Calculated properties

aktashite (Cu6Hg3As4S12), +0.5% [0001] uniaxial strain by revPBE+D3(BJ) → directionally averaged hole effective mass (harmonic mean) 0.271 mₑ, uniaxial stress σ (positive in tension) 0.395 GPa
Hf3ZrO8 (P-4m2), -2% biaxial strain in the (001) plane by PBE (remark: doubtful) → directionally averaged hole effective mass (harmonic mean) 1.188 mₑ
ordered Hf0.5Zr0.5SiO4 (Amm2) by PBEsol → directionally averaged hole effective mass (harmonic mean) 1.411 mₑ
ordered PbZnSe0.5S0.5Te (P3m1) by optB88-vdW+U → directionally averaged hole effective mass (harmonic mean) 0.515 mₑ
W4SeS7 (Cm), -1% biaxial strain in the (100) plane by r2SCAN+rVV10 → directionally averaged hole effective mass (harmonic mean) 0.719 mₑ
alpha-GaAsO4 (P3121) by PBE (remark: doubtful) → directionally averaged hole effective mass (harmonic mean) 6.475 mₑ
BaZrO3 (I4/mcm) by PBEsol (remark: doubtful) → directionally averaged hole effective mass (harmonic mean) 1.168 mₑ
ordered Ba0.5Sr0.5ZrO3 (P4/mmm) by LDA (remark: doubtful) → directionally averaged hole effective mass (harmonic mean) 1.196 mₑ
BaPbTi2O6 (Pmm2), under biaxial strain of -0.8% in the (010) plane by PBE (remark: doubtful: it relaxed to a cell whose proportions differ from the given one's by over 8%) → directionally averaged hole effective mass (harmonic mean) 1.415 mₑ, elastic strain energy 0.797 meV atom⁻¹, mean in-plane normal stress in the tension-positive convention -0.966 GPa
CdInGaO4 (Imma) by PBE (remark: doubtful) → directionally averaged hole effective mass (harmonic mean) 1.445 mₑ
wurtzite SiGe (P63mc) by PBEsol → directionally averaged hole effective mass (harmonic mean) 0.167 mₑ
Li6MgCl8 (Fm-3m) by LDA → directionally averaged hole effective mass (harmonic mean) 1.092 mₑ, G_Hill 23.67 GPa, polycrystalline Young's modulus (Hill) 58.39 GPa, elastic constant C11 66.81 GPa, elastic constant C12 21.36 GPa
Pb3Ti2SnO9 (Pm), under biaxial strain of +2.25% in the (001) plane by r2SCAN → directionally averaged hole effective mass (harmonic mean) 0.657 mₑ, elastic strain energy 8.963 meV atom⁻¹, mean in-plane normal stress in the tension-positive convention 4.877 GPa
monoclinic GaAlO3, -3% (001) biaxial strain, out-of-plane dimension fixed by vdW-DF2 → directionally averaged hole effective mass (harmonic mean) 2.442 mₑ
Hg2ZnTe3 (C2), +0.5% uniaxial strain along [100] by r2SCAN+SOC → directionally averaged hole effective mass (harmonic mean) 0.501 mₑ
SiO2 (P6422) by PBEsol (remark: doubtful) → directionally averaged hole effective mass (harmonic mean) 2.957 mₑ
NiPS3 (C2/m), under biaxial strain of +1% in the (001) plane by LDA (remark: doubtful: the gap is so narrow that the bands may be inverted) → directionally averaged hole effective mass (harmonic mean) 0.715 mₑ
LaBiAl2O6 (P-3m1) by r2SCAN → directionally averaged hole effective mass (harmonic mean) 1.999 mₑ
Ge2Ga2O5 (P-3m1) by rev-vdW-DF2 → directionally averaged hole effective mass (harmonic mean) 1.069 mₑ
ordered Sr3Si0.5Ge0.5O (Pmma), Pmma ordered phase, 67% dissimilar pairs by PBE (remark: doubtful: the gap is so narrow that the bands may be inverted) → directionally averaged hole effective mass (harmonic mean) 0.090 mₑ
Hg3SO6 (P3121), +1.2% biaxial strain in the (0001) plane by rev-vdW-DF2 → directionally averaged hole effective mass (harmonic mean) 1.717 mₑ, elastic strain energy 1.877 meV atom⁻¹, mean in-plane normal stress in the tension-positive convention 1.808 GPa
Cd2HfGeO6 (R3) by LDA → directionally averaged hole effective mass (harmonic mean) 1.230 mₑ
InB6N7 (Fmm2) by PBE+D3(BJ) → directionally averaged hole effective mass (harmonic mean) 1.189 mₑ
ordered Cd1.5Zn0.5SnO4 (Pm) by PBE → directionally averaged hole effective mass (harmonic mean) 2.464 mₑ